Crystal & System & Functional & Remark & Change in the SnSe2 valence band edge measured from the polar layer's valence band edge [eV] & Shift in mean atomic-site electrostatic potential of SnSe2 with respect to that of the polar layer [V] \\
\hline
1L-SnSe2 on polar 1L-In2Te3 (α-In2Se3 type) & 2×2 on √3×√3 cells, rotated by 30°, the polar layer strained to fit, as the polar layer's dipole switches from away from SnSe2 to toward it & HSE06 on r²SCAN+rVV10 geometries & not checked against measurements; rough, as the gap is nearly or fully closed & -0.949 & 0.944 \\